Within HSE, a neutral Se vacancy (next to 6 Pb) in Pb3Sn2S3Se2 (Cm) (30-atom cell, from the pure elements) is found to have an E$_{f}$ of 2.08 eV.

The $\mathrm{Va_{Pt}}^{×}$ defect (4-fold site) in Ca$_{2}$Pt$_{3}$AgGe$_{4}$ (P$\bar{4}$m2, tetragonal) (30-atom cell, from the pure elements) was studied in PET-OMat-S (machine-learned potential), where its E$_{f}$ equals 1.64 eV.

The $\mathrm{Va_{Pd}}^{×}$ defect (site 2 of 2) in Pd$_{6}$InSb (P4/mmm, tetragonal) (32-atom cell, from the pure elements) was studied in GGA-PBEsol, where its E$_{f}$ equals 1.28 eV.

The $\mathrm{Va_{Cr}}^{×}$ defect in AuInCr$_{4}$S$_{8}$ (F$\bar{4}$3m, cubic) (28-atom cell, from the pure elements) was studied in GGA-PBEsol, where its E$_{f}$ equals 2.91 eV.

Within r²SCAN, the $\mathrm{Va_{Pd}}^{×}$ defect (next to 12 Pd) in Pd$_{7}$Cu (Fm$\bar{3}$m, cubic) (32-atom cell, Pd-rich) is found to have an E$_{f}$ of 1.22 eV.

Within optB88-vdW, a neutral Yb vacancy in cubic Laves phase YbFe2 (Fd-3m) (24-atom cell, Yb-rich) (remark: doubtful: it includes the strain energy of another functional's geometry) is found to have an E$_{f}$ of 2.32 eV.

The $\mathrm{Va_{Mg}}^{×}$ defect in Mg$_{2}$Pd$_{9}$In (P4/mmm, tetragonal) (24-atom cell, from the pure elements) was studied in r²SCAN, where its E$_{f}$ equals 3.25 eV.

Within HSE, the $\mathrm{Va_{Co}}^{×}$ defect (next to 5 Ag, 2 Co and 5 Cu) in Co$_{3}$Ag$_{2}$Cu$_{3}$ (Cm, monoclinic) (24-atom cell, from the pure elements) (remark: doubtful: it includes the strain energy of another functional's geometry) is found to have an E$_{f}$ of 0.27 eV.